Simulation summary

HSE06 ΔSCF on r2SCAN+rVV10 geometries predicts that a surface Hf atom (bonded to 5 O, and to 2 Cl of the adsorbate; 0.7 Å below the adsorbate-free surface's top heavy atom) beside reacted TiCl4 (split into Cl3Ti (on Hf and O) and Cl (on Hf)) on bare monoclinic HfO2(001) (coverage 0.95 per nm²) (remark: its lab check passed, but had no case like this; the surface is metastable, as it has a lower form; its calibration, in a metal, may not carry over; other products may be lower; less sure for a transition metal in a compound) has a core-level Hf 4f7/2 binding energy (from the vacuum level of the adsorbate-free surface, calibrated to one measured line) of 22.20 eV.